Simulation summary

| crystal | system | method | remark | E − E$_{wz}$ [meV per formula unit] |
|---|---|---|---|---|
| layered hexagonal (held flat) AlN with Y on 16.7% of the cation sites, with the dopants filling adjacent basal planes in turn | stress-free, Al40Y8N48 cell | DFT-LDA | not checked against measurements | 195.4 |